First-principles data

AlSZr3 (Cmcm), Hf substitutional on Zr (15-fold site), substituted fraction x = 1/18; vdW-DF-cx (remark: doubtful: it includes the strain energy of another functional's geometry); substitutional energy: 0.24 eV
Co2Fe3Mn (010) (Cmmm), d_slab = 11.9 Å; r2SCAN; specific surface energy: 2.70 J/m2
InGaTe5 (Cmc21); HSE06+D3; formation energy referenced to the Cmc21 phases of Ga2Te5 and In2Te5: 3.206 meV atom⁻¹
gadolinium orthovanadate, (100)-oriented film, with a thickness of about 7 Å; HSE06; maximum local spin moment: 6.927 μ_B
CrB-type strontium monogermanide (001), d_slab = 14.5 Å; HSE06; electronic DOS in a window of about ±0.2 eV centered on the Fermi energy: 0.175 states/eV per atom
InMg2Nb (P4/mmm), neutral antisite Mg on the In sublattice, 32-atom simulation cell, with respect to the elemental phases; HSE06 (remark: doubtful: it includes the strain energy of another functional's geometry); defect formation enthalpy ΔH_f: 0.89 eV
BeMgSe2 (110) (I-42d), d_slab = 6.0 Å; PBEsol; E_vac − E_VBM: 5.93 eV
InRh3 (100) (I4/mmm), d_slab = 7.9 Å; r2SCAN; average nearest-neighbour interatomic distance: 2.680 angstrom; film thickness (nucleus to nucleus): 6.338 angstrom; closest atom–atom distance: 2.638 angstrom
Zr4Zn3Al (P4/mmm); PBEsol; atomic volume: 18.0 Å^3/atom
AlC2W (P3m1); HLE17; electronic DOS in a window of about ±0.4 eV centered on the Fermi energy: 0.455 states/eV per atom
AlAs3Ga3P (P3m1), S substitutional on P, substituted fraction x = 1/4; r2SCAN (remark: doubtful); total spin magnetic moment of the cell: 0.443 μ_B; maximum local spin moment: 0.038 μ_B
AuPd2Zn, (110)-oriented film, thickness of about 9 Å, with substitution of the outermost Au by Ag; HSE03; work function Φ: 4.57 eV
LaMg10Pd2 (P-1), neutral Mg vacancy defect (8-fold site), 26-atom simulation cell, with respect to the elemental phases; r2SCAN; defect formation enthalpy ΔH_f: 0.85 eV
BiCuIn4Se8 (R3m), neutral In vacancy defect (4-fold site), 28 atoms per supercell; LDA (remark: doubtful); total spin magnetic moment of the cell: 0.001 μ_B; maximum local spin moment: 0.000 μ_B
GeP3SbSiZn2 (P1); AM05 (remark: doubtful: it includes the strain energy of another functional's geometry); formation energy: -0.14 eV atom⁻¹
IrAl6Si2 (P31m), Pt substituting for Ir, 1 in 6; HSE06 (remark: doubtful); electronic DOS in a window of about ±0.4 eV centered on the Fermi energy: 0.217 states/eV per atom